tetragonal ZrRuSi2 in P4/mmm by PET-OMat-S (machine-learned potential) -> shear modulus (Hill average) 33.08 GPa, Young's modulus (Hill average) 93.22 GPa, elastic constant C11 196.5 GPa, elastic constant C12 180.4 GPa, elastic constant C13 134.3 GPa, elastic constant C33 249.6 GPa
cubic BaSrHfGeO6 in F-43m by HSEsol -> calculated band gap 6.04 eV
trigonal ordered NbS1.5Se0.5 in P3m1 by PBE+D3(BJ) -> bulk modulus 55 GPa
rhombohedral InPO3 in R3m, -1.5% [11-20] uniaxial strain by rev-vdW-DF2 -> lattice constant c 6.824 Å, density 5.440 g/cm³, mean distance to the nearest neighbour 1.682 Å, shortest distance from P to its first shell of neighbours 1.543 Å, longest distance from P to its first shell of neighbours 1.544 Å, mean transverse strain 0.381 %
Sr2HfRuO6 in I4/m by SevenNet-0 (machine-learned potential) -> volume 13.2 Å³ per atom
orthorhombic ordered NbAs0.5P0.5 in Imm2, ε_biax = -0.8% in the (001) plane by vdW-DF-C09 (remark: doubtful) -> mean Fermi velocity 3.132 10⁵ m/s
PbAl2SnO6 in I-42m by MACE-MPA-0 (machine-learned potential) -> volume 10.9 Å³ per atom
tetragonal TaTe4 in P4/mcc, ε_biax = -3.6% in the (001) plane by DFT (PBE) (remark: doubtful) -> energy relative to the unstrained cell 26.61 meV/atom
rhombohedral Li3Fe3TiO8 in R-3m by PBE+U -> largest spin moment on one atom 4.280 μB
In2B4NSb5 in P3m1 by DFT-LDA -> density of states within about 0.4 eV of the Fermi level 0.280 states/eV per atom
alpha-quartz-type CO2, under 7.5 GPa pressure by GLLB-SC -> mean electron effective mass 1.23 electron masses
RuWNiAl in F-43m by DFT (PBEsol) -> lowest optical phonon at the zone centre (negative if imaginary) 155.2 cm⁻¹